{"compound": "SnAs2Se2Te2", "system": "sheet", "method": "r²SCAN", "remark": "doubtful", "electron affinity χ [eV]": 4.30}
{"compound": "Cl2Zn", "system": "sheet, constrained to the NiCl2 lattice", "method": "GGA-PBE", "electron affinity χ [eV]": 3.07}
{"compound": "Sn2S3Se", "system": "sheet", "method": "LDA", "remark": "doubtful", "electron affinity χ [eV]": 5.82}
{"compound": "BiBr3", "system": "sheet", "method": "HSE", "electron affinity χ [eV]": 4.14}
{"compound": "AlN", "system": "sheet, strained -0.8% along both in-plane axes", "method": "rev-vdW-DF2", "electron affinity χ [eV]": 2.67}
{"compound": "AlInO3", "system": "sheet", "method": "GGA-PBE", "remark": "doubtful", "electron affinity χ [eV]": 7.13}
{"compound": "HfPt3Se8", "system": "sheet", "method": "optB86b-vdW", "electron affinity χ [eV]": 4.74}
{"compound": "Ga2TeSe", "system": "sheet, +2% uniaxial strain along a shortest lattice vector", "method": "GGA-PBEsol", "remark": "doubtful", "electron affinity χ [eV]": 4.29}
{"compound": "Bi2S3", "system": "sheet, strained +1% along both in-plane axes", "method": "GGA-PBEsol", "electron affinity χ [eV]": 5.49}
{"compound": "Mo2STe3", "system": "sheet, strained +2.4% along both in-plane axes", "method": "r2SCAN+SOC", "remark": "doubtful", "electron affinity χ [eV]": 4.06}
{"compound": "P2S6Sn", "system": "sheet, strained +4% along both in-plane axes", "method": "GGA-PBE", "electron affinity χ [eV]": 5.29}
{"compound": "BiTeI", "system": "sheet, -1% biaxial strain in its plane", "method": "GGA-PBEsol", "remark": "doubtful", "electron affinity χ [eV]": 4.25}
{"compound": "Mo2SSe3", "system": "sheet", "method": "HSE06@PBE", "remark": "doubtful", "electron affinity χ [eV]": 3.27}
{"compound": "Bi3Br3Pt4Tl2", "system": "sheet", "method": "HSE06@PBE", "remark": "doubtful", "electron affinity χ [eV]": 3.70}
{"compound": "MoSSe", "system": "sheet", "method": "optB88-vdW", "remark": "doubtful", "electron affinity χ [eV]": 3.96}
{"compound": "SeTeW", "system": "sheet, strained +3% along both in-plane axes", "method": "MS2", "remark": "doubtful", "electron affinity χ [eV]": 3.72}